With r2SCAN+rVV10, we obtain for an isolated In adatom on Au(111) a shortest distance to an Au atom at the most stable adsorption site of 2.83 angstrom, a vertical distance above the outermost atom of the clean surface, at the minimum-energy site of 2.27 angstrom, a Bader charge at the most stable site of 0.59 e, an abs(m_s) of the adatom from Hirshfeld partitioning, lowest-energy adsorption site of 0.00 Bohr magnetons and a hcp-site energy referenced to the fcc site of 0.023 eV.